Computed values

Calculations on Pb2Cs2Cl3Br3 (Pmmm, No. 47) with PBEsol yield a volume of 38.0 A^3/atom.